Computed values

Within PBE+D3(BJ), the (0 1 0) surface plane of GaAlN2 (space group Pmc21) (16.3 Å slab) is found to have an ionization potential of 5.83 eV. Within HSE06@PBE, a nanosheet of GaS is found to have an ionization potential of 6.74 eV. The (0 1 0) surface plane of SnHfS3 (space group Pnma) (5.5 Å slab) was studied in HSE06@PBE, where its ionization potential equals 6.19 eV. Within HSE06@PBE, a nanosheet of InGaSe2 (space group P63mc) (4 layers thick) (remark: doubtful) is found to have an ionization potential of 5.96 eV.